Simulation summary

1. NpSn2S4 (Cmmm): r2SCAN+rVV10 magnetic moment 0.00 μ_B/atom